Simulation summary

Compound & Space group & Functional & Result \\
\hline
Eu2VO8S & #119 & r²SCAN & nearest neighbours (S–O) 1.48 Å; nearest neighbours (V–O) 1.71 Å; nearest neighbours (Eu–O) 2.37 Å \\
FeBa2SbSe5 & #62 & r²SCAN+rVV10 & electron density of states mass 4.4 m_e; effective density of conduction states at 300 K 2.3e+20 per cm³; distance to the next conduction band of its spin 0.00 eV; hole mass 4.0 m_e; hole density of states mass 4.0 m_e; effective density of valence states at 300 K 2e+20 per cm³ \\
La4GeSiSe2 & #74 & r²SCAN+rVV10 & mean Bader basin volume (La) 23.8 Å³; mean Bader basin volume (Ge) 36.4 Å³; mean Bader basin volume (Si) 36.3 Å³; mean Bader basin volume (Se) 34.8 Å³ \\
Zn2Ag4Sr3 & #12 & r²SCAN & wavelength (dip in reflectance) 680 nm; reflectance (dip in reflectance) 62 % \\
VCs2Cl4F2 & #12 & r²SCAN+U+rVV10 & hole mass (along b) 11 m_e; hole mass (at 4° from a) 18 m_e \\
TiTaCo & Fmmm & r²SCAN & colour CIELAB (L*) 81; colour CIELAB (a*) 1; colour CIELAB (b*) 2; colour CIELAB (C*) 2 \\
TiCrGeC & P-3m1 & r²SCAN & plasma frequency 3.32 eV; rms Fermi velocity 3.78 ×10⁵ m/s; resistivity times mean free path 18.7 ×10⁻¹⁶ Ω m²; lowest plasma frequency 2.08 eV; highest plasma frequency 3.79 eV; resistivity times mean free path along best axis 14.6 ×10⁻¹⁶ Ω m² \\
Sc3Te2Se2 & #12 & r²SCAN+rVV10 & permittivity at 633 nm (ε1) 9.5; permittivity at 633 nm (ε2) 3.9 \\